Calculated properties

With TASK, we obtain for oxygen interstitial close to the amorphous ZrO2/amorphous Al2O3 interface (4.3 Å into the amorphous ZrO2 from interface 1, bonded to 1 O + 2 Zr at charge +2, bonded to 3 Zr at charge -2) (remark: one site in one model; the glass itself may hold the carrier; its depth differs with its charge; the same calculation in HSE06 missed its lab check) a trap energy ET − EV for the 0/-2 transition, with respect to the a-ZrO2 valence band of 0.99 eV.